DFT results

Q: What does HSE06 give for rhombohedral Ga7P6Sb [R3m]?
A: The calculated E_g (direct) is 0.635 eV.

Q: What does rMS-RPBEl give for tetragonal U2Co2Ga [P4/mbm] (remark: doubtful)?
A: The density of states within about 0.2 eV of the Fermi energy is 1.397 states/eV per atom.

Q: What does PBEsol give for rhombohedral MnTeS2 [R-3m] (-2% biaxial strain in the (0001) plane)?
A: The volume per atom is 18.5 Å^3/atom.

Q: What does HSE06 give for trigonal Pb5CdSe3Te3 [P3m1]?
A: The calculated energy gap is 0.99 eV.